DFT results

With rev-vdW-DF2, we obtain for Sn2Te3 (No. 166) ((0001) biaxial strain, ε = +2.4%) a density of states within about 0.2 eV of the Fermi level of 0.567 states/eV per atom and a mean in-plane stress, positive in tension of 0.630 GPa. Calculations on SnPtSSe3 (No. 156) (+0.75% [0001]/[11-20] shear strain) with rev-vdW-DF2 yield a density of states within about 0.2 eV of the Fermi level of 0.098 states/eV per atom, an energy relative to the unstrained cell of 0.052 meV/atom and a shear stress of 0.102 GPa. Calculations on Ru2CoAl4 (No. 123) with GGA-PBEsol yield a density of states within about 0.2 eV of the Fermi level of 0.293 states/eV per atom, a shear modulus (Hill average) of 85.39 GPa, a Young's modulus (Hill average) of 219.4 GPa, an elastic constant C11 of 297.9 GPa, an elastic constant C12 of 100.1 GPa and an elastic constant C13 of 110.5 GPa. Calculations on CaIrPb2 (No. 63) with r2SCAN+rVV10 yield a density of states within about 0.2 eV of the Fermi level of 0.472 states/eV per atom. Calculations on CrMn2Pd (No. 225) with r²SCAN yield a density of states within about 0.2 eV of the Fermi level of 0.757 states/eV per atom, a mean Fermi velocity of 2.561 10⁵ m/s, a spin polarisation near the Fermi level of -10.76 % and a largest spin moment on one atom of 4.048 μB. With r²SCAN, we obtain for RhAgCu5Al (Pmm2) (+1.12% shear strain between [010] and [001]) a density of states within about 0.2 eV of the Fermi level of 0.378 states/eV per atom, an energy relative to the unstrained cell of 0.251 meV/atom and a shear stress of 0.560 GPa. Calculations on WSbBi (No. 139) with SCAN+rVV10 yield a density of states within about 0.2 eV of the Fermi level of 0.427 states/eV per atom. With SCAN, we obtain for CaFe2C2 (No. 139) (pressure: 2 GPa) a density of states within about 0.2 eV of the Fermi level of 0.498 states/eV per atom. Calculations on a two-dimensional crystal of GeSeTe (biaxial in-plane strain ε = -0.5%) with HSE12s yield a density of states within about 0.2 eV of the Fermi level of 0.336 states/eV per atom, an energy relative to the unstrained cell of 0.948 meV/atom and a mean in-plane stress, positive in tension of -0.394 N/m. Calculations on tetragonal yttrium disilicide with DFT-LDA yield a density of states within about 0.2 eV of the Fermi level of 0.403 states/eV per atom. With AM05, we obtain for full-Heusler ScPd2Pb a density of states within about 0.2 eV of the Fermi level of 0.478 states/eV per atom and a mean Fermi velocity of 5.344 10⁵ m/s. Calculations on Nb2Se3 (No. 11) ((100) biaxial strain, ε = +2.4%) with optB88-vdW yield a density of states within about 0.2 eV of the Fermi level of 0.538 states/eV per atom.